Computed values

crystal  symmetry  case  functional  remark  ¹¹⁵In nuclear quadrupole coupling constant [MHz]  atomic spin population (Voronoi partitioning) [electrons]
bixbyite In<sub>2</sub>O<sub>3</sub>  Ia-3, No. 206  Hf<sub>In</sub>-Zn<sub>In</sub> complex, charge +1, spin 1/2, on the In site with 6 O at a mean 2.19 Å and the In site with 6 O at a mean 2.19 Å, about C1 symmetry, nucleus: In with 6 O at 2.12 to 2.26 Å, 2.26 Å from the atom with the most spin  DD-PBE0 on HSE06 geometries  a lower, rearranged state exists  166  -0.004